Calculated properties

| Formula | Case | Method | Remark | Electron barrier height for polarization directed away from the interface [eV] | Electron Schottky barrier height with polarization pointing toward the interface [eV] | p-type SBH (polarization away from the interface) [eV] | Schottky barrier for holes ΦBp (P toward the contact) [eV] |
|---|---|---|---|---|---|---|---|
| polar Pca2_1 Hf0.5Zr0.5O2(111) slab between the (0001) faces of two ruthenium electrodes shorted together | 6 cation planes thick, ordered alloy, hcp Ru strained to fit the film, abrupt single-domain model, polarization counted from cubic fluorite, with 1/2 O removed for each outermost cation at its top interface, polarized away from the top interface | PBEsol on r²SCAN+rVV10 geometries | the same calculation in HSE06 missed its lab check | 1.36 | 1.72 | 2.65 | 2.28 |
| parallel-plate capacitor of wurtzite-type AlN(0001) with both Ir(001) plates grounded | monodomain ferroelectric 8 cation layers thick, fcc Ir constrained to its in-plane lattice, abrupt interfaces | HSE06 band edges on the r²SCAN+rVV10 line-up | this method missed its lab check | 3.21 | 3.76 | 2.48 | 1.93 |
| a shorted capacitor of tetragonal (P4mm) KNbO3 (001) between MoO2-ended SrMoO3(001) electrodes | 17 cation planes thick, ending in KO, cubic perovskite SrMoO3 strained to fit the film, abrupt single-domain model | PBEsol on r²SCAN+rVV10 geometries | the same calculation in HSE06 missed its lab check; sensitive to the k-mesh; carriers spilled into the film in r2SCAN+rVV10, so barriers and fields reflect a pinned band edge, not the interface | -0.03 | -0.45 | 1.58 | 1.99 |
| short-circuited Pd/KNbO3/Pd heterostructure (tetragonal P4mm film, all layers (001)-oriented) | 17 cation planes thick, ending in NbO2, fcc Pd strained to fit the film, abrupt single-domain model | TASK on r²SCAN+rVV10 geometries | the same calculation in HSE06 missed its lab check; sensitive to the k-mesh; carriers spilled into the film in r2SCAN+rVV10, so barriers and fields reflect a pinned band edge, not the interface | 0.02 | -0.45 | 2.42 | 2.88 |
| slab of hexagonal wurtzite Al0.67Sc0.33N(0001) in contact on both sides with the N-terminated surface of short-circuited WN(0001) electrodes | monodomain layer 8 cation planes thick, lower-fraction cation ordered into zigzag chains, abrupt junctions, WN (NiAs prototype) strained to be commensurate with the layer | LDA on r²SCAN+rVV10 geometries | the same calculation in HSE06 missed its lab check; an electrode reconstructed; a band edge is near the Fermi level in r2SCAN+rVV10, so carriers may spill into the film | 2.22 | 2.57 | 0.59 | 0.23 |
| a shorted capacitor of polar (Pca21) ZrO2 (111) between N-ended WN(0001) electrodes | 6 cation planes thick, NiAs-type WN strained to fit the film, abrupt single-domain model, polarization counted from cubic fluorite | r²SCAN+rVV10 | the same calculation in HSE06 missed its lab check; an electrode reconstructed | 3.65 | 2.74 | 0.64 | 1.56 |
| zero-bias junction of FE HfO2(001) (Pca2_1) with W-terminated WN(0001) on both sides | thickness 8 cation planes, NiAs-structured WN strained in plane to the ferroelectric, atomically sharp interfaces, monodomain, polarization with respect to the cubic fluorite phase | HSE06 band edges on the r²SCAN+rVV10 line-up | this method missed its lab check; the electrode is strained by up to 6.7% | 2.06 | 2.47 | 4.09 | 3.68 |
| polar Pca2_1 Hf0.5Zr0.5O2(001) slab between the (110) faces of two nickel electrodes shorted together | 8 cation layers thick, ordered alloy, fcc Ni strained to match the film, abrupt interfaces, single domain, polarization relative to cubic fluorite | PBEsol with a finer k-mesh on r²SCAN+rVV10 geometries | the same calculation in HSE06 missed its lab check | 1.67 | 2.19 | 2.38 | 1.87 |